{"formula": "wurtzite-structure GaN with 6.25% anion-site occupancy by oxygen and 2.08% charge-compensating metal-site vacancies", "case": "fully relaxed Ga47N45O3 supercell", "xc": "DFT (LDA)", "remark": "not checked against measurements", "longitudinal sound speed along c at open circuit [km/s]": 7.95}
{"formula": "iridium", "sg": "#225", "case": "vacancy-mediated jump of one In solute atom into an adjacent vacant Ir site, d = 2.72 Å, Δ(x, y, z) = (0, 0.5, 0.5) in fractional coordinates", "xc": "RPBE", "remark": "not checked against measurements", "energy barrier [eV]": 0.64}
{"formula": "clean Ru(0001)", "case": "inhibitor layer of butanethiol (bound by BuSH → C4H9S* + ½ H2), surface cell area 1.57 nm²", "xc": "optB88-vdW//r²SCAN+rVV10", "remark": "r2SCAN+rVV10 missed its lab check on layers' densities and losses", "reaction energy per added molecule (from 4.4 to 5.1 per nm²) [eV]": -1.73, "reaction energy per added molecule (from 5.1 to 5.7 per nm²) [eV]": -1.90, "reaction energy per added molecule (from 5.7 to 6.3 per nm²) [eV]": -0.03}
{"formula": "RuCl2(CO)2* dissociation to RuCl(CO)2* + Cl* over the Ru/Si-terminated CsCl-type RuSi(110) slab", "xc": "harmonic transition-state theory on RPBE//rev-vdW-DF2", "remark": "the saddle has no imaginary mode on a rigid slab", "log10 of the forward rate constant in s⁻¹ (200 °C)": 7.2, "log10 of the forward rate constant in s⁻¹ (300 °C)": 8.3, "log10 of the forward rate constant in s⁻¹ (400 °C)": 9.0, "log10 of the backward rate constant in s⁻¹ (300 °C, per site at unit coverages)": 6.7}
{"formula": "gas-phase ligand-exchange TS for RuF5 + SiH2Cl2 → RuClF4 + SiH2ClF", "case": "quartet path", "xc": "ωB97X-D3(BJ)", "Ru-F distance (breaking bond) [Å]": 2.01, "Ru-F Mayer bond order (breaking bond)": 0.40, "Si-Cl distance (breaking bond) [Å]": 2.43, "Si-Cl Mayer bond order (breaking bond)": 0.53, "Ru-Cl distance (forming bond) [Å]": 2.32, "Ru-Cl Mayer bond order (forming bond)": 0.79}
{"formula": "hydroxylated (0001) surface of α-Al2O3 with a bridging OH density of 15.3 nm⁻²", "case": "O atom (in a molecule with no bond to the surface; bonded to H and C; accepting an H bond from O, donating an H bond to O) of intact adsorbed hexafluoroacetylacetone (enol), at a coverage of 0.73/nm²", "xc": "r²SCAN ΔSCF on r²SCAN+rVV10 geometries", "remark": "not checked against measurements; at best metastable, as a reacted form is lower", "initial-state part of the O 1s shift (relative to O bonded to H and C in gaseous Hhfac) [eV]": 0.01}
{"formula": "monoclinic arsenic telluride", "case": "Na on the As site, 4i site, CN = 3 (Te), d_avg = 2.66 Å, each μ equal to that of the pure element", "xc": "rev-vdW-DF2 with HSE06 band edges", "remark": "a lower state may be missing; not checked against measurements", "formation energy with Fermi level in mid gap [eV]": -0.75, "most stable charge with Fermi level in mid gap [e]": -2}
{"formula": "amorphous SiO2 with 4.1 OH per nm²", "case": "band of the Si-O stretch of O bonded to Hf and Si (mixed with the symmetric Hf-O stretch of O bonded to Hf and Si; motion of the slab's own bonds; the higher in wavenumber of 2 such; one mode per cell) at the reacting site before the step O-H* + (O)2HfCl2* → (O)3HfCl* + HCl (earlier: HfCl4 binds at O-H and loses Cl as HCl, then the grafted group loses Cl as HCl to another O-H), 1.5 nm² cell", "xc": "rev-vdW-DF2", "remark": "such values missed their lab check in r2SCAN+rVV10; one small patch, and a learned potential made the glass", "harmonic wavenumber [cm-1]": 1087}
{"formula": "β-Si3N4(0001) with surface group densities of 6.0 nm⁻² (OH) and 6.0 nm⁻² (NH)", "case": "reaction O-[C3H9Si]* + HfCl4 → O-HfCl3* + [C3H9Si]Cl at a full inhibitor layer of (dimethylamino)trimethylsilane (bound by SiMe3(NMe2) + H* → SiC3H9* + C2H7N; 2.0 per nm²), less one molecule per cell,, surface cell area 1.50 nm²", "xc": "HSE06-D3(BJ)//r²SCAN+rVV10", "remark": "not checked against measurements; the slab has a lower form", "transition-state energy (relative to the separated reactants) [eV]": 1.40, "activation barrier (from the adsorbed state) [eV]": 3.41, "reaction energy (from the separated reactants to the adsorbed products) [eV]": -0.44, "reaction energy (from the separated reactants to the separated products) [eV]": 0.32}
{"formula": "one Sr atom on free-standing monolayer h-BN with a six-atom hole (one ring) whose 6 rim atoms each carry one H", "xc": "HSE06+rVV10 on r²SCAN+rVV10 geometries", "remark": "the same calculation in r2SCAN+rVV10 missed its lab check", "binding energy (at its deepest site, against the free atom, positive if bound) [eV]": 0.23, "energy relative to the free atom (at the transition state for passing through) [eV]": 1.60, "energy relative to an adatom on the pristine sheet (at its deepest site) [eV]": 0.01, "energy relative to an adatom on the pristine sheet (at the transition state for passing through) [eV]": 1.83}
{"formula": "O3 on hydroxylated monoclinic HfO2(001) with 7.6 bridging OH per nm²", "case": "adsorbed as the whole molecule, 0.95 per square nanometre", "xc": "RPBE-D3//r²SCAN+rVV10", "remark": "not checked against measurements", "adsorption energy (negative if bound) [eV]": -0.37}
{"formula": "the gas-phase dissociative electron attachment e⁻ + SiCl2(C2H4) → SiCl2⁻ + C2H4", "xc": "CCSD(T)//ωB97X-D3(BJ)", "remark": "not checked against measurements", "thermochemical threshold energy at 0 K [eV]": -0.23}
{"formula": "Ni23B6", "sg": "Fm-3m", "xc": "r²SCAN+rVV10//rev-vdW-DF2", "remark": "not checked against measurements", "formation energy [eV/atom]": -0.17}
{"formula": "low-density a-InGaZnO4 model with ρ = 5.24 g·cm⁻³", "case": "Ga atom (neighbours O at 1.89, 1.92 and 2.02 Å; H at 1.53 Å; nearest metal In at 3.04 Å; 1.53 Å from the defect) at interstitial H (charge -1; as H on metal; nearest metals Ga at 1.5 Å, Ga at 2.8 Å, Zn at 3.0 Å, Ga at 3.1 Å and Zn at 3.7 Å)", "xc": "DFT (r2SCAN)", "remark": "not checked against measurements; a learned potential made the glass; usually not the lowest form at this charge; without the cell's charged background, about 0.2 eV higher per unit of positive charge; with the core hole its sign may differ", "initial-state Ga 1s binding-energy shift (relative to its element's mean in the defect-free film) [eV]": 0.27, "initial-state Ga 1s binding-energy shift (relative to the same atom without the defect) [eV]": -0.12}
{"formula": "the gas-phase reaction Si(CH3)3(OCH(CH2N(CH3)2)(CH3)) → Si(CH3)3(OCHCH3) + CH3N(CH2)CH3", "xc": "optB88-vdW//PBE0-D3(BJ)", "remark": "not checked against measurements", "reaction enthalpy at 298 K [kJ/mol]": 296.2}
{"formula": "wurtzite-type GaN with scandium substituted on 50% of the cation sites", "case": "(0001) thin film under +2% biaxial strain, one quasirandom Ga24Sc24N48 supercell", "xc": "r²SCAN+rVV10", "remark": "not checked against measurements", "longitudinal sound speed along c at open circuit [km/s]": 6.66}
{"formula": "c-silicon", "case": "In-O pair (In(Si)–O(i)), charge 0, spin 1/2, about Cs symmetry, nucleus: O with 2 Si at 1.62 to 1.64 Å, part of the defect, 1.62 Å from the atom with the most spin", "xc": "hybrid DFT (HSE06)", "net p spin on the atom (in its PAW sphere) [electrons]": 0.038}
{"formula": "copper dialuminide", "sg": "#140", "case": "Ru on the Cu site", "xc": "DFT (r2SCAN)", "remark": "not checked against measurements", "solution energy (against bulk Ru and bulk Cu) [eV]": -0.89}
{"formula": "titanium nitride", "sg": "#225", "case": "Ru in solid solution, chemical potentials bounded by the elemental phases or spontaneous vacancy formation, competing compounds not considered", "xc": "RPBE on r²SCAN geometries", "remark": "not checked against measurements", "equilibrium activation energy of diffusion as an interstitial, from its most stable site (Ti-rich) [eV]": 5.84, "equilibrium activation energy of diffusion as an interstitial, from its most stable site (N-rich) [eV]": 7.60}
{"formula": "zinc-blende SiGe", "sg": "F-43m", "case": "interstitial Ge, an ordered alloy, charge +1, spin 1/2, about Cs symmetry, nucleus: Si with 4 Ge at 2.40 to 2.51 Å and 1 Si at 2.44 Å, 2.44 Å from the atom with the most spin, mean of 2 alike", "xc": "r²SCAN on HSE06 geometries", "remark": "this charge is never the stable one; the isotropic part lacks core polarization", "isotropic ²⁹Si hyperfine coupling a [MHz]": -47.6, "axial ²⁹Si hyperfine coupling b (A∥ = a + 2b) [MHz]": -1.70}
{"formula": "Cu", "sg": "Fm-3m", "case": "cleavage through a sheet of Li on Cu sites in the (111) plane, 4.52 Li per nm² or 1 per 4 primitive cells of the plane, neutral cell, cut between atomic planes 2.06 Å apart", "xc": "r²SCAN+rVV10 on r²SCAN geometries", "remark": "the same calculation in r2SCAN missed its lab check", "change in the relaxed work of separation per Li atom (its segregation energy from the crystal to the new surface, negative if it embrittles) [eV]": -0.50, "relative change in the relaxed work of separation (from the pure crystal's) [%]": -9.8}
{"formula": "pre-reactive complex for the oxidative addition reaction MoBr4 + NH3 → MoH(NH2)Br4 in the gas phase", "case": "total spin 1", "xc": "ωB97X-D3(BJ)", "entropy at 298 K and 1 bar relative to the separated reactants [J/(mol K)]": -140.8, "total Hirshfeld charge on the first reactant's atoms [e]": -0.23, "net spin population on the first reactant's atoms": 1.97}
{"formula": "isolated Re⁰–Au⁰ atom pair", "case": "lowest electronic state found, relative to the separated-atom limit", "xc": "scalar-relativistic r²SCAN", "remark": "not checked against measurements", "interaction energy (0.45 Å apart) [eV]": 7782.3, "interaction energy (0.5 Å apart) [eV]": 5438.6, "interaction energy (0.6 Å apart) [eV]": 2776.1, "interaction energy (0.7 Å apart) [eV]": 1532.5, "interaction energy (0.8 Å apart) [eV]": 882.5, "interaction energy (0.9 Å apart) [eV]": 523.6}
{"formula": "gaseous ReO3(NH2)", "case": "name: amidotrioxorhenium", "xc": "binary-encounter-Bethe (BEB) theory on Hartree-Fock orbitals with an ωB97M-V threshold", "remark": "not checked against measurements; Hartree-Fock's electronic state may differ from DFT's", "total electron-impact ionization cross section at 100 eV [Å²]": 9.59, "total electron-impact ionization cross section at 200 eV [Å²]": 8.36, "total electron-impact ionization cross section at 500 eV [Å²]": 5.28, "total electron-impact ionization cross section at 1000 eV [Å²]": 3.30}
{"formula": "hydroxylated rutile SnO2(110), with 4.7 terminal OH and 4.7 bridging OH per nm², after adsorbing 6.2 HCl per nm²", "case": "removal of one surface atom as SnCl4(g), 1.29 nm² cell", "xc": "rev-vdW-DF2//r²SCAN+rVV10", "remark": "not checked against measurements; an upper bound; sensitive to the slab's thickness", "removal energy (at the easiest site found, with any ligands taken from the surface) [eV]": 4.57}
{"formula": "3-cation-layer free-standing (0001) slab of hexagonal wurtzite AlN (P63mc)", "case": "2×2 cell, with 1 × (N³⁻ added on the positive face and N³⁻ taken off on the negative face) per 33 Å² cell", "xc": "r²SCAN+rVV10", "remark": "not checked against measurements", "effective coordination number in cation layer 1 (counted from the polarization's positive face)": 3.7, "effective coordination number in cation layer 2 (counted from the polarization's positive face)": 3.9, "effective coordination number in cation layer 3 (counted from the polarization's positive face)": 3.1}
{"formula": "4H-SiC", "sg": "P63mc", "case": "Pt on C's site, 4H polytype, quasi-cubic (k) C site, charge +2, no free-carrier scattering, averaged over directions", "xc": "r²SCAN + T-matrix and Boltzmann transport", "remark": "this method missed its lab check on dopants that give free carriers; the defect's scattering is probably a little low", "threshold defect concentration (lowering the lattice thermal conductivity at 300 K by 10%) [cm⁻³]": 1.4e+18, "threshold defect concentration (lowering the lattice thermal conductivity at 300 K by 50%) [cm⁻³]": 2.7e+19}
{"formula": "the aqueous conversion of [SnF2(H2O)4]²⁺ (octahedral, singlet) to [SnF2(H2O)5]²⁺ (pentagonal bipyramidal, singlet)", "case": "balanced by liquid water", "xc": "PBE0-D3(BJ)/SMD//B3LYP-D4 with no outer waters", "remark": "not checked against measurements", "standard Gibbs energy change at 25 °C [kJ/mol]": 15.3}
{"formula": "amorphous In-Ga-Zn-O (In:Ga:Zn = 1:2:1)", "case": "In atom (with a share of the trapped electrons; neighbours O at 2.12, 2.16, 2.18 and 2.46 Å; nearest metal Ga at 2.67 Å; 1.44 Å from the defect) at an O vacancy (charge 0; the missing O was bonded to 1 In, 2 Ga and 1 Zn; nearest metals In at 1.4 Å, Ga at 1.8 Å, Zn at 2.5 Å, Ga at 2.5 Å and Ga at 3.5 Å)", "xc": "HSE06 ΔSCF on r²SCAN geometries", "remark": "not checked against measurements; a learned potential made the glass", "core-level In 3d binding-energy shift (relative to its element's mean in the defect-free film) [eV]": -0.12}
{"formula": "Si4O5N2 on Si(001)", "case": "Si atom (bonded to 2 O at 1.64 to 1.66 Å and 2 Si at 2.42 to 2.45 Å; 0.7 Å from the defect's centre; at the interface) at a Si vacancy (charge -2; 0.6 Å into the Si from the interface) in a stack", "xc": "PBEsol ΔSCF on HSE06 geometries", "remark": "atoms' shifts narrowly missed their lab check; one small model of the interface; atoms move off their sites; the frozen core made Si's shifts 12% too large in test molecules", "core-level Si 2p binding-energy shift (relative to the same atom without the defect) [eV]": 1.04, "initial-state part of the Si 2p shift (relative to the same atom without the defect) [eV]": 0.41, "final-state (screening) part of the Si 2p shift (relative to the same atom without the defect) [eV]": 0.63}
{"formula": "Al(N(CH3)2)(CH3) adsorbed on W(110)", "xc": "rev-vdW-DF2", "net Bader charge on the adsorbate [e]": 0.24, "work function change on adsorption (one adsorbate per 1.14 nm²) [eV]": -0.63, "highest harmonic wavenumber of the adsorbate [cm-1]": 3026}
{"formula": "Si2N2O glass", "case": "one H2O molecule, lowest-energy site in one cell, centered 2.23 Å from the nearest atom of the pristine glass, shortest contact H–N 1.69 Å", "xc": "PBE0-D3(BJ) on r²SCAN+rVV10 geometries", "remark": "not checked against measurements; a learned potential made the glass; for the intact gas, which may also react with the glass", "solution energy (from the free gas, negative if bound) [eV]": -0.70}